With r2SCAN+rVV10, we obtain for cubic ordered Hf0.75Zr0.25C (Pm-3m) a density of states within about 0.4 eV of the Fermi level of 0.125 states/eV per atom.

With DFT (r2SCAN), we obtain for a sheet of Pt4Se7Te (remark: doubtful) an ionization energy of 5.19 eV.

Calculations on β-Si3N4 with DFT-PBE yield a theoretical widest gap near the Fermi level of 4.253 eV and a theoretical gap between filled and empty levels of 4.253 eV. In experiments on Si3N4 (amorphous), the band gap is 5.0 eV (stoichiometric).

Calculations on the (001) surface of HfGeO4 (I41/a) (5.2 Å film) with MACE-MPA-0 (machine-learned potential) yield a surface energy of 0.86 J/m².